First-principles data

We ran r2SCAN+rVV10 on monoclinic (P21/c) Hf0.5Zr0.5O2 with Sc on 6.25% of the cation sites and compensating vacancies on 1.56% of the O sites (clamped to the polar phase's (111) plane at +1% biaxial strain, in its own lowest orientation, one quasi-random Hf15Zr15Sc2O63 cell) and found that its effective coordination number of O is 3.4 and its mean bond length of O is 2.120 Å.
We ran ωB97M-V//ωB97X-D3(BJ) on gas-phase elimination of an atomic hydrogen anion from GeHCl2⁻ to leave GeCl2 (remark: not checked against measurements) and found that its dissociation energy at 0 K is 3.52 eV.
When the gas-phase dissociative electron attachment e⁻ + ZnMe2(SMe2) → ZnMe(SMe2)⁻ (as loosely held pieces) + CH3 is calculated with ωB97M-V//ωB97X-D3(BJ) (remark: not checked against measurements), the thermochemical threshold energy at 0 K is 2.35 eV.
We ran transition-state theory on r2SCAN+rVV10 on the etch step (*O)3SiF + H2S(g) → (*O)2SiF(SH) + *OH (H2S breaking the Si-O back bond) on α-cristobalite SiO2(101) with 4.9 single silanols per nm² (1.63 nm² cell) (remark: this method missed its lab check on barriers) and found that its log10 of the rate of crossing the barrier in s⁻¹ (from the gas at 1 Torr, per free site, 25 °C) is -23.0, its log10 of the rate of crossing the barrier in s⁻¹ (from the gas at 1 Torr, per free site, 250 °C) is -12.3, its log10 of the rate of crossing the barrier in s⁻¹ (from the gas at 1 Torr, per free site, 600 °C) is -6.5, its log10 of the rate constant of crossing the barrier in s⁻¹ (from the adsorbed state, 25 °C) is -20.3, its log10 of the rate constant of crossing the barrier in s⁻¹ (from the adsorbed state, 250 °C) is -6.6 and its log10 of the rate constant of crossing the barrier in s⁻¹ (from the adsorbed state, 600 °C) is 0.6.
When a Hf atom (bonded to 6 O at 1.92 to 2.42 Å; 5.7 Å into the amorphous HfO2 from the interface) in a stack of amorphous HfO2 on monolayer MoS2 is calculated with HSE06 ΔSCF on HSE06+D3(BJ) geometries (remark: atoms' shifts narrowly missed their lab check; one small model of the interface; the frozen core made Hf's shifts 21% too large in test molecules), the core-level Hf 4f binding-energy shift (relative to the mean line inside the amorphous HfO2) is -0.30 eV.
We ran r2SCAN on a Zn atom (neighbours O at 2.07, 2.10, 2.13 and 2.27 Å; H at 1.67 Å; nearest metal In at 2.80 Å; 1.67 Å from the defect) at an O vacancy holding one H (charge -1; as H on metal; the missing O was bonded to 1 In and 3 Zn; nearest metals Ga at 1.5 Å, In at 1.8 Å, Zn at 2.5 Å, Zn at 2.6 Å and Zn at 3.3 Å) in In-Ga-Zn oxide (amorphous, 1:1:4 metal atomic ratio) (remark: not checked against measurements; a learned potential made the glass; metals trap two of the electrons, and in HSE06 such forms are almost never as stable as charge +1; without the cell's charged background, about 0.2 eV higher per unit of positive charge; with the core hole its sign may differ) and found that its initial-state Zn 1s binding-energy shift (relative to its element's mean in the defect-free film) is 0.54 eV and its initial-state Zn 1s binding-energy shift (relative to the same atom without the defect) is 0.55 eV.
We ran r2SCAN on fcc silver bicrystal with a Σ3 [1-10] asymmetric tilt boundary joining (55-7) and (-1-13) planes (remark: not checked against measurements; the work of separation may be too high; may not be converged; may depend on the cell's size) and found that its work of separation is 1.70 J/m².
We ran scalar-relativistic MP2 on the isolated neutral O–Ca diatomic system (lowest-lying state found, unrestricted orbitals) (remark: unlike r2SCAN's) and found that its net number of unpaired spins (0.4 Å apart) is 2 and its net number of unpaired spins (0.45 Å apart) is 2.
When the reaction Ti(N(CH3)2)4(g) + 2 SiHCl3(g) → TiSi2(s) + 4 CH3NCH2(g) + 6 HCl(g) is calculated with r2SCAN+rVV10//rev-vdW-DF2 (remark: this method missed its lab check, putting depositions too far uphill), the electronic reaction energy is 10.32 eV, the reaction free energy with each gas at 1 bar (200 °C) is 4.94 eV, the reaction free energy with each gas at 1 bar (300 °C) is 3.96 eV and the reaction free energy with each gas at 1 bar (400 °C) is 2.99 eV.
When Ti on an inner site of S in free-standing monolayer TiS3 is calculated with r2SCAN+rVV10 (remark: a shallow level, mostly set by the cell's size; depends on the cell's size; the same atoms are lower as another defect; such values missed their lab check), the transition level above valence band (+1/0) is 0.25 eV, the transition level below conduction band (+1/0) is 0.27 eV and the transition level relative to the vacuum level (+1/0) is -5.33 eV.
We ran r2SCAN+rVV10 on a C atom (bonded to 3 H and C; one of 2 alike) of intact adsorbed AlMe2(OiPr) on clean TiN(100) slab (θ = 0.86 nm⁻²) and found that its shortest bond length C-H is 1.09 Å, its longest bond length C-H is 1.10 Å, its bond length C-C is 1.52 Å and its height above the adsorbate-free surface's top heavy atom is 3.2 Å.
When an oxygen divacancy (VO–VO) in rutile GeO2 (P42/mnm) (ground-state configuration in each charge state) is calculated with HSE06 (remark: the supercell may bias an open shell's anisotropy; not checked against measurements), the slope of the formation energy with tensile biaxial strain in the (001) plane (charge +1, Fermi level at the valence band top) is -250 meV/% and the slope of the formation energy with tensile strain under uniaxial stress along [100] (charge +1, Fermi level at the valence band top) is -69 meV/%.
When the reaction Ru(CH3)Cp(CO)2* + H* → RuCp(CO)2* + CH4* on Ru(0001) is calculated with r2SCAN+rVV10//rev-vdW-DF2 (remark: this method puts whole depositions too far uphill), the reaction energy (each species adsorbed separately) is -0.69 eV.
We ran r2SCAN+rVV10 on a vacuum-separated ZrO2 (111) slab containing 5 cation planes and constructed from the non-centrosymmetric orthorhombic structure (space group Pca2_1) (polar c direction, ε∥ = -1.5% (biaxial), both faces bare) (remark: not checked against measurements) and found that its spacing between cation layers 1 and 2 (counted from the polarization's positive face) is 3.019 Å, its spacing between cation layers 2 and 3 (counted from the polarization's positive face) is 3.030 Å, its spacing between cation layers 3 and 4 (counted from the polarization's positive face) is 3.032 Å and its spacing between cation layers 4 and 5 (counted from the polarization's positive face) is 3.017 Å.
When a substrate-free layer, 0.63 nm thick, parallel to the (100) plane of Mo (Im-3m) (4 monolayers, 300 K, transport along [011]) is calculated with PBEsol + non-self-consistent spin-orbit coupling on rescaled r2SCAN geometries (remark: not checked against measurements; functionals differ widely on its moments), the ballistic conductance per width (Fermi level shifted by -0.2 eV) is 9.87 G₀/nm, the ballistic conductance per width (Fermi level shifted by -0.1 eV) is 11.4 G₀/nm, the ballistic conductance per width (Fermi level shifted by +0.1 eV) is 8.00 G₀/nm and the ballistic conductance per width (Fermi level shifted by +0.2 eV) is 7.25 G₀/nm.
We ran transition-state theory on ωB97M-V//PBE0-D3(BJ) on the gas-phase reaction Y(Me-amd)3 + H2O → Y(OH)(Me-amd)2 + HMe-amd (Me-amd: N,N'-dimethylacetamidinato) (remark: not checked against measurements; the saddle lies below the separated products; the reactants first form a complex; the barrier from the reactants' complex may be much higher) and found that its log10 of the rate per molecule in s⁻¹ under 100 Pa of the co-reactant (200 °C) is 6.7, its log10 of the rate per molecule in s⁻¹ under 100 Pa of the co-reactant (300 °C) is 6.5 and its log10 of the rate per molecule in s⁻¹ under 100 Pa of the co-reactant (400 °C) is 5.8.